| Formula | Symmetry | Method | ΔE(VB1–VB2) [eV] |
|---|---|---|---|
| rhombohedral francium gold bromide (Fr2AuBr) | #166 | r²SCAN+rVV10 | 0.96 |
| Cs2PdSe8 | I41/acd | r²SCAN+rVV10 | 0.00 |
| BaPH | R3m | r²SCAN | 0.00 |
| Na2GeP2 | Ibam | r²SCAN | 0.38 |
| monoclinic thallium silver telluride (Tl3AgTe2) | #14 | r²SCAN+rVV10 | 0.00 |
| orthorhombic Mg2InPN4 | #31 | r²SCAN | 0.37 |
| tetragonal MgGa2SiAs4 | #121 | r²SCAN | 0.03 |
| triclinic TeSe | #1 | r²SCAN+rVV10 | 0.03 |